DFT results

1. trirutile Ta2VO6, Nb_{Ta} defect, 1 in 8: r²SCAN0 (remark: not the ground state) computed max. energy gap near EF 2.469 eV, computed HOMO-LUMO energy gap ΔEHL 2.469 eV, total spin magnetic moment of the cell 12 μ_B, max. atomic spin moment ms 2.386 μ_B
2. Sr2AlNbO6 (No. 225), Bi_{Nb} defect, 1 in 4: DFT-HSE06 computed max. energy gap near EF 3.769 eV, computed HOMO-LUMO energy gap ΔEHL 3.769 eV
3. Ba2RuInO6 (No. 225): PBE0 (remark: not the ground state) computed max. energy gap near EF 3.153 eV, computed HOMO-LUMO energy gap ΔEHL 3.153 eV, max. atomic spin moment ms 2.124 μ_B
4. LiNbO3-type ZnSnO3 (No. 161): DFT-HSE06 computed max. energy gap near EF 3.088 eV, computed HOMO-LUMO energy gap ΔEHL 3.088 eV [observed: band gap 3.4 eV]
5. InGa3P3Sb (No. 25), As_{Sb} defect, 1 in 4: DFT-HSE06 computed max. energy gap near EF 0.841 eV, computed HOMO-LUMO energy gap ΔEHL 0.841 eV
6. InVO4-V, Bi_{In} defect, 1 in 4: RS-DDH computed max. energy gap near EF 2.631 eV, computed HOMO-LUMO energy gap ΔEHL 2.631 eV
7. TiMnPtAl (No. 216): DFT-HSE06 computed max. energy gap near EF 1.114 eV, computed HOMO-LUMO energy gap ΔEHL 1.114 eV
8. CsGeBiBr6 (No. 149), Sb_{Bi} defect, 25% Sb: DFT-PBEsol computed max. energy gap near EF 2.625 eV, computed HOMO-LUMO energy gap ΔEHL 2.625 eV
9. Ag2B2S3Se (C2), As substituting for S (site 2 of 2), 1 in 12: DSH computed max. energy gap near EF 1.359 eV, computed HOMO-LUMO energy gap ΔEHL 0.934 eV, total spin magnetic moment of the cell 1 μ_B, max. atomic spin moment ms 0.329 μ_B
10. Ga6AlN7 (No. 8): DFT-HSE06 computed max. energy gap near EF 3.309 eV, computed HOMO-LUMO energy gap ΔEHL 3.309 eV
11. TaNbV2O10 (P1), neutral O vacancy (site 1 of 10), 28-atom cell: DD-RSH-CAM computed max. energy gap near EF 4.633 eV, computed HOMO-LUMO energy gap ΔEHL 4.633 eV, total spin magnetic moment of the cell 2 μ_B, max. atomic spin moment ms 0.835 μ_B
12. Ba2Sc2O5 (No. 55): DFT-HSE06 computed max. energy gap near EF 4.181 eV, computed HOMO-LUMO energy gap ΔEHL 4.181 eV
13. ZnTe (No. 181), As_{Zn} defect, 1 in 12: DFT-HSE06 computed max. energy gap near EF 0.483 eV, computed HOMO-LUMO energy gap ΔEHL 0.483 eV, total spin magnetic moment of the cell 1 μ_B, max. atomic spin moment ms 0.433 μ_B [observed: undoped ZnTe (F-43m): band gap 2.26 eV (bulk)]
14. Mg2Cd3HgTe6 (No. 156), Al_{Hg} defect, 1 in 4: DFT-PBEsol computed max. energy gap near EF 0.561 eV, computed HOMO-LUMO energy gap ΔEHL 0.000 eV
15. Li3Tl12S2F13 (No. 1), far pair: DFT-HSE06 computed max. energy gap near EF 3.095 eV, computed HOMO-LUMO energy gap ΔEHL 3.095 eV
16. PbCd2STe2 (No. 156), neutral Va_{Cd} defect (next to 4 Te), 24-atom cell: DFT-HSE06 computed max. energy gap near EF 1.567 eV, computed HOMO-LUMO energy gap ΔEHL 0.000 eV